At the r²SCAN level, ZnGeO2 (P1) shows a net magnetic moment μ of 0.0 μ_B/atom.
At the r2SCAN+U level, IrCo2O4 (Pnnm) shows a net magnetic moment μ of 0.0 μ_B/atom.
According to r²SCAN, Hf3AlN5 (Cmcm) has a net magnetic moment μ of 0.0 μ_B/atom.
At the r²SCAN level, Ni2SrC2 (P4/mbm) shows a net magnetic moment μ of 0.0 μ_B/atom.
According to HSE06, calcite-type AlBO3 (R-3c) has a net magnetic moment μ of 0.0 μ_B/atom.
At the HSE06 level, Cu2RhIrRe2S8 (I-42m) shows a net magnetic moment μ of 0.0 μ_B/atom.
According to r2SCAN+U, CrScF5 (Pnma) (remark: the magnetic order is undecided) has a net magnetic moment μ of 0.6 μ_B/atom.
According to r2SCAN+rVV10, MoPtAg2Te6 (P2_1/c) has a net magnetic moment μ of 0.0 μ_B/atom.
At the r²SCAN level, Fe3MoLu2 (P6_3/mmc) shows a net magnetic moment μ of 0.0 μ_B/atom.
At the r²SCAN level, HfNbNi2 (Pm) shows a net magnetic moment μ of 0.0 μ_B/atom.
At the r2SCAN+rVV10 level, IrAsO4 (P21/c) shows a net magnetic moment μ of 0.0 μ_B/atom.
According to r²SCAN, AuPtLu (P-62m) has a net magnetic moment μ of 0.0 μ_B/atom.
At the r2SCAN+U level, In3NiO6 (Pa-3) shows a net magnetic moment μ of 0.0 μ_B/atom.
At the r²SCAN level, VZrTbO6 (P2/c) (remark: 4f moments left out) shows a net magnetic moment μ of 0.0 μ_B/atom.
At the r²SCAN level, Al16Fe4Nb3Ti (P4/mmm) (remark: the magnetic order is undecided) shows a net magnetic moment μ of 0.4 μ_B/atom.
According to r2SCAN+rVV10, BeAu5VSb3 (P4/m) has a net magnetic moment μ of 0.0 μ_B/atom.